First-principles data

Q: What does DD-PBE0 + transition-state theory with r²SCAN prefactors give for interstitial H in amorphous InGaZnO4 of low density (5.53 g/cm³) (mean over sites) (remark: a learned potential made the glass; not checked against measurements; only 10 of 32 sites gave a value; in r2SCAN it would probably ionise first at some sites; a larger cell would probably lower r2SCAN's barrier at some sites)?
A: The log10 of the lowest-barrier hop's rate per second (charge -1, from H on metal to a hydroxyl, at 100 °C) is -1.3, the log10 of the lowest-barrier hop's rate per second (charge -1, from H on metal to a hydroxyl, at 250 °C) is 2.9 and the log10 of the lowest-barrier hop's rate per second (charge -1, from H on metal to a hydroxyl, at 400 °C) is 5.2.